{"formula": "a-InGaZnO4 at a low density of 5.53 g/cm³", "case": "metal with a share of the trapped electrons at an O vacancy holding one H (charge -1; with two electrons trapped on metals)", "xc": "r2SCAN ΔSCF", "remark": "not checked against measurements; a learned potential made the glass; some sites may ionize in a larger cell; some sites include a lasting rearrangement of the glass; most sites are probably less stable than at charge +1", "1-standard-deviation spread of the Ga 2p XPS chemical shift over the 5 sites at which that atom is gallium [eV]": 0.31}
{"formula": "amorphous Ga-Zn oxide (Ga:Zn = 2:1)", "case": "metal with a share of the trapped electrons at an O vacancy holding one H (charge -1; with two electrons trapped on metals)", "xc": "LAK ΔSCF on r2SCAN geometries", "remark": "not checked against measurements; a learned potential made the glass; some sites may ionize in a larger cell; some sites include a lasting rearrangement of the glass", "1-standard-deviation spread of the Ga 2p XPS chemical shift over the 40 sites at which that atom is gallium [eV]": 0.25, "1-standard-deviation spread of the Zn 2p XPS chemical shift over the 11 sites at which that atom is zinc [eV]": 0.34}
{"formula": "amorphous In-Ga-Zn oxide (In:Ga:Zn = 1:3:2)", "case": "nearest metal to an H on metal at interstitial H (charge -1)", "xc": "r2SCAN ΔSCF", "remark": "not checked against measurements; a learned potential made the glass; some sites include a lasting rearrangement of the glass; most sites probably have a lower form", "1-standard-deviation spread of the Ga 2p XPS chemical shift over the 12 sites at which that atom is gallium [eV]": 0.25, "1-standard-deviation spread of the In 3d XPS chemical shift over the 5 sites at which that atom is indium [eV]": 0.31}